* MnS (P63mc), at 2 GPa: DFT-LDA (remark: doubtful: it includes the strain energy of another functional's geometry) enthalpy relative to the NiAs-type phase 111.2 meV per atom
* MoN (P6_3mc), relaxed at 10 GPa from wurtzite: r²SCAN (remark: doubtful: it includes the strain energy of another functional's geometry) enthalpy relative to the NiAs-type phase 352.5 meV per atom
* MoC (P4/nmm), at 10 GPa: RPBE (remark: doubtful: it includes the strain energy of another functional's geometry) enthalpy relative to the NiAs-type phase 121.8 meV per atom